Computed values

DFT-PBE run on hexagonal Hg2La (space group P6/mmm, No. 191), (0001)-plane biaxial strain: -3%, cell clamped out of plane finished: ⟨d_NN⟩ = 3.023 angstrom, shortest La–neighbor distance in the first coordination shell = 3.374 angstrom, maximum first-shell bond length around lanthanum = 3.620 angstrom
DFT-PBEsol run on BiSbSc2Se4Te2, 2D sheet, both in-plane lattice constants changed by -1% finished: ⟨d_NN⟩ = 2.785 angstrom, distance between the outermost atomic planes = 6.762 angstrom, shortest Se–neighbor distance in the first coordination shell = 2.616 angstrom, maximum first-shell bond length around selenium = 3.039 angstrom
DFT-r2SCAN run on D0a NbNi3, (010)-plane biaxial strain: +2.4%, cell clamped out of plane finished: ⟨d_NN⟩ = 2.532 angstrom, shortest Ni–neighbor distance in the first coordination shell = 2.527 angstrom, maximum first-shell bond length around nickel = 2.734 angstrom
DFT-PBEsol run on rhombohedral MgO3Sn (space group R32, No. 155), +2.4% strain along [11-20], no Poisson relaxation finished: ⟨d_NN⟩ = 2.058 angstrom, shortest O–neighbor distance in the first coordination shell = 2.054 angstrom, maximum first-shell bond length around oxygen = 2.245 angstrom
DFT (LDA) run on tetragonal BrCsI2Sn (space group P4/mmm, No. 123), (001)-plane biaxial strain: +2.4%, cell clamped out of plane finished: ⟨d_NN⟩ = 3.211 angstrom, shortest Br–neighbor distance in the first coordination shell = 2.820 angstrom, maximum first-shell bond length around bromine = 2.820 angstrom
PBE+D3(BJ) run on GaSb3Se4Te2 (space group R3m), on the lattice of ScSb3Se4Te2 finished: ⟨d_NN⟩ = 2.849 angstrom, ⟨d_NN⟩ (Ga site, 6-fold coordination) = 2.735 angstrom
DFT-PBEsol run on Ba3ZrTi2O9 (space group Pmm2), -2.4% uniaxial strain along [010], other dimensions held finished: ⟨d_NN⟩ = 2.100 angstrom, shortest Ti–neighbor distance in the first coordination shell = 1.830 angstrom, maximum first-shell bond length around titanium = 2.032 angstrom
DFT-PBEsol run on monoclinic LuO7ScSi2 (space group C2, No. 5), shear strain of +1.8% between the [010] and [001] directions finished: ⟨d_NN⟩ = 1.724 angstrom, shortest Si–neighbor distance in the first coordination shell = 1.632 angstrom, maximum first-shell bond length around silicon = 1.641 angstrom
DFT-PBE run on orthorhombic CoGe3Hf3Pd2 (space group Amm2, No. 38), fixed Ti3CoPd2Ge3 cell finished: ⟨d_NN⟩ = 2.498 angstrom, mean distance between the Hf site and its first-shell neighbors = 2.815 angstrom
DFT-PBEsol run on perovskite KCoF3 (space group Pm-3m), on the lattice of KCrF3 finished: ⟨d_NN⟩ = 2.232 angstrom, ⟨d_NN⟩ (Co site, 6-fold coordination) = 2.062 angstrom
DFT-r2SCAN run on ScBa2TaO6 (space group Amm2), on the lattice of ScPb2TaO6 finished: ⟨d_NN⟩ = 2.139 angstrom, ⟨d_NN⟩ (Ba site, 3-fold coordination) = 2.778 angstrom
DFT-PBEsol run on InSbTe3, sheet, -1.5% biaxial strain in its plane finished: ⟨d_NN⟩ = 2.944 angstrom, distance between the outermost atomic planes = 7.182 angstrom, shortest In–neighbor distance in the first coordination shell = 2.846 angstrom, maximum first-shell bond length around indium = 3.102 angstrom
DFT-PBEsol run on rhombohedral Ge2O6SnZr (space group R3m, No. 160), (10-10)-plane biaxial strain: +2%, cell clamped out of plane finished: ⟨d_NN⟩ = 2.009 angstrom, shortest O–neighbor distance in the first coordination shell = 1.999 angstrom, maximum first-shell bond length around oxygen = 2.229 angstrom
DFT-PBEsol run on tetragonal Br2Mg4NSb (space group I-4m2, No. 119), fixed Mg4NSbCl2 cell finished: ⟨d_NN⟩ = 2.394 angstrom, ⟨d_NN⟩ (Br site, 4-fold coordination) = 2.647 angstrom
DFT-PBEsol run on monoclinic Al2InLuO6 (space group Cm, No. 8), fixed ScInAl2O6 cell finished: ⟨d_NN⟩ = 1.827 angstrom, ⟨d_NN⟩ (Lu site, 6-fold coordination) = 2.164 angstrom
DFT-PBE run on B1 OZn, shear strain of +1.5% between the [110] and [001] directions finished: ⟨d_NN⟩ = 2.169 angstrom, shortest O–neighbor distance in the first coordination shell = 2.169 angstrom, maximum first-shell bond length around oxygen = 2.169 angstrom
DFT-PBE run on monoclinic Co2CuRu3 (space group Pm, No. 6), -3% strain along [010], no Poisson relaxation finished: ⟨d_NN⟩ = 2.516 angstrom, shortest Co–neighbor distance in the first coordination shell = 2.475 angstrom, maximum first-shell bond length around cobalt = 2.742 angstrom
DFT-r2SCAN run on monoclinic Mo3W5 (space group P2, No. 3), shear strain of +2.25% between the [001] and [010] directions finished: ⟨d_NN⟩ = 2.714 angstrom, shortest Mo–neighbor distance in the first coordination shell = 2.710 angstrom, maximum first-shell bond length around molybdenum = 2.770 angstrom
DFT-r2SCAN run on orthorhombic Ga2In6STe7 (space group Amm2, No. 38), +2% strain along [100], no Poisson relaxation finished: ⟨d_NN⟩ = 2.859 angstrom, shortest S–neighbor distance in the first coordination shell = 2.502 angstrom, maximum first-shell bond length around sulfur = 2.502 angstrom
DFT-PBE run on Cd2ClP, 2D sheet, uniaxially strained in-plane by +2.4%, normal to a shortest lattice vector, remaining dimensions unchanged finished: ⟨d_NN⟩ = 2.572 angstrom, distance between the outermost atomic planes = 3.763 angstrom, shortest Cl–neighbor distance in the first coordination shell = 2.774 angstrom, maximum first-shell bond length around chlorine = 2.840 angstrom
DFT-r2SCAN run on orthorhombic Ge2Si (space group Imma, No. 74), shear strain of +2.25% between the [001] and [100] directions finished: ⟨d_NN⟩ = 2.402 angstrom, shortest Ge–neighbor distance in the first coordination shell = 2.410 angstrom, maximum first-shell bond length around germanium = 2.457 angstrom
DFT-PBEsol run on InGaSb2 (space group P3m1), +2% biaxial strain in the (0001) plane, other dimensions held finished: ⟨d_NN⟩ = 2.725 angstrom, shortest In–neighbor distance in the first coordination shell = 2.805 angstrom, maximum first-shell bond length around indium = 2.837 angstrom
DFT-PBE run on TiTaO4 (space group Pmn21), +2% biaxial strain in the (100) plane, other dimensions held finished: ⟨d_NN⟩ = 1.986 angstrom, shortest O–neighbor distance in the first coordination shell = 1.939 angstrom, maximum first-shell bond length around oxygen = 2.215 angstrom
DFT (LDA) run on A15-type GeV3, (001)-plane biaxial strain: -4.5%, cell clamped out of plane finished: ⟨d_NN⟩ = 2.274 angstrom, shortest Ge–neighbor distance in the first coordination shell = 2.514 angstrom, maximum first-shell bond length around germanium = 2.563 angstrom
DFT-PBE run on Zn6Cu2CO (space group P4/mmm) finished: ⟨d_NN⟩ = 2.188 angstrom, length of lattice vector a = 4.063 angstrom, ⟨d_NN⟩ (Zn site, 2-fold coordination) = 2.065 angstrom
PBE+D3(BJ) run on monoclinic Hf5S6Se4 (space group Cm, No. 8), (001)-plane biaxial strain: -3%, cell clamped out of plane finished: ⟨d_NN⟩ = 2.544 angstrom, shortest Hf–neighbor distance in the first coordination shell = 2.506 angstrom, maximum first-shell bond length around hafnium = 2.648 angstrom
DFT-PBEsol run on trigonal CN2O2Pr2 (space group P-3m1, No. 164), +1.5% strain along [11-20], no Poisson relaxation finished: ⟨d_NN⟩ = 1.854 angstrom, shortest Pr–neighbor distance in the first coordination shell = 2.316 angstrom, maximum first-shell bond length around praseodymium = 2.330 angstrom
DFT-PBEsol run on tetragonal KN3 (space group P4/mmm, No. 123), fixed RbN3 cell finished: ⟨d_NN⟩ = 1.658 angstrom, ⟨d_NN⟩ (K site, 8-fold coordination) = 3.071 angstrom
DFT-PBE run on AuAg9In2 (space group Cmmm), +3.38% shear strain between [001] and [010] finished: ⟨d_NN⟩ = 2.929 angstrom, shortest Ag–neighbor distance in the first coordination shell = 2.909 angstrom, maximum first-shell bond length around silver = 3.045 angstrom
DFT-r2SCAN run on S2Zr, 2D sheet, both in-plane lattice constants changed by +1.5% finished: ⟨d_NN⟩ = 2.582 angstrom, distance between the outermost atomic planes = 2.821 angstrom, shortest Zr–neighbor distance in the first coordination shell = 2.582 angstrom, maximum first-shell bond length around zirconium = 2.582 angstrom
DFT (LDA) run on orthorhombic Co3FeMnPd3 (space group Pmmm, No. 47), shear strain of +4.5% between the [100] and [001] directions finished: ⟨d_NN⟩ = 2.475 angstrom, shortest Pd–neighbor distance in the first coordination shell = 2.471 angstrom, maximum first-shell bond length around palladium = 2.704 angstrom
DFT-PBE run on CuPt-ordered AlAs2Ga, (0001)-plane biaxial strain: +2%, cell clamped out of plane finished: ⟨d_NN⟩ = 2.503 angstrom, shortest As–neighbor distance in the first coordination shell = 2.497 angstrom, maximum first-shell bond length around arsenic = 2.529 angstrom